DFT results

* AlYLa$_2$C (#123): r2SCAN meta-GGA real dielectric function ε$_1$(633 nm) 3.8, optical dielectric constant (imaginary part, 633 nm) 20
* SnCu$_4$Sb (#216): r2SCAN meta-GGA real dielectric function ε$_1$(633 nm) -16, optical dielectric constant (imaginary part, 633 nm) 37